{"compound": "YZr2Al6", "space_group": "P6/mmm, No. 191", "method": "r2SCAN+SOC", "density of states within about 0.2 eV of the Fermi level [states/eV per atom]": 0.319}
{"compound": "LaAl2Si2", "space_group": "P-3m1, No. 164", "system": "+3% biaxial strain in the (0001) plane", "method": "r2SCAN-L", "density of states within about 0.2 eV of the Fermi level [states/eV per atom]": 0.371, "energy relative to the unstrained cell [meV/atom]": 12.66, "mean in-plane stress, positive in tension [GPa]": 3.364}
{"compound": "TiPtCu2", "space_group": "P4/mmm", "method": "LDA", "density of states within about 0.2 eV of the Fermi level [states/eV per atom]": 1.283, "mean Fermi velocity [10⁵ m/s]": 2.353}
{"compound": "Y2SbO2", "space_group": "I4/mmm, No. 139", "system": "on the lattice of Y2BiO2", "method": "HSE", "density of states within about 0.2 eV of the Fermi level [states/eV per atom]": 0.112}
{"compound": "HfAg5", "space_group": "P4/mmm, No. 123", "method": "WC", "density of states within about 0.2 eV of the Fermi level [states/eV per atom]": 0.537}
{"compound": "RuPtO4", "space_group": "Cmmm, No. 65", "method": "WC", "density of states within about 0.2 eV of the Fermi level [states/eV per atom]": 0.634}
{"compound": "HfTa3CN3", "space_group": "P3m1, No. 156", "method": "HSE", "density of states within about 0.2 eV of the Fermi level [states/eV per atom]": 0.320}
{"compound": "Pd2RhIn3", "space_group": "P-3m1, No. 164", "method": "r²SCAN", "density of states within about 0.2 eV of the Fermi level [states/eV per atom]": 0.442}
{"compound": "AuZn5", "space_group": "P-62m, No. 189", "system": "at 2.5 GPa", "method": "TM", "density of states within about 0.2 eV of the Fermi level [states/eV per atom]": 0.157}
{"compound": "MoSi2-type Au2Al", "space_group": "I4/mmm", "system": "+3% biaxial strain in the (110) plane", "method": "mBEEF", "density of states within about 0.2 eV of the Fermi level [states/eV per atom]": 0.216, "mean Fermi velocity [10⁵ m/s]": 12.29, "mean in-plane stress, positive in tension [GPa]": 4.333}
{"compound": "HfSnSe2Te2", "space_group": "P-3m1, No. 164", "method": "HSE", "density of states within about 0.2 eV of the Fermi level [states/eV per atom]": 0.170}
{"compound": "ZrTaN", "space_group": "P4/nmm, No. 129", "method": "mBEEF", "density of states within about 0.2 eV of the Fermi level [states/eV per atom]": 0.446}